Simulation summary

Formula, Case, Method, Result
tBuOH adsorbed on α-cristobalite SiO2(101) with 4.9 single silanols per nm², "coverage 0.61 per nm², intact", r2SCAN+rVV10, "shortest O-H···O hydrogen bond length, from surface H to acceptor O 1.74 Å; largest change in d(C–O) from the free to the adsorbed molecule 0.022 Å; largest change in d(O–H) from the free to the adsorbed molecule 0.015 Å"
H2O2 on a single free h-BN sheet, 0.74 intact molecules per nm², r2SCAN+rVV10, shortest donor-H-to-acceptor distance in O-H···N hydrogen bonds from the adsorbate 2.17 Å; largest change in d(O–H) from the free to the adsorbed molecule 0.006 Å; largest Δd(O-O) on adsorption 0.000 Å
"CH3F bound to hydroxylated α-Al2O3(0001), areal density of bridging OH 15.3/nm²", 0.73 intact molecules per nm², r2SCAN+rVV10, shortest H···F hydrogen-bond distance (surface O-H donor) 1.96 Å; largest change in d(C–F) from the free to the adsorbed molecule 0.020 Å; largest change in d(C–H) from the free to the adsorbed molecule -0.002 Å
H2O on the 2×1 reconstructed Si(100) surface terminated by one F per dimer atom, 0.85 intact molecules per nm², r2SCAN+rVV10, shortest donor-H-to-acceptor distance in O-H···F hydrogen bonds from the adsorbate 2.10 Å; largest change in d(O–H) from the free to the adsorbed molecule 0.005 Å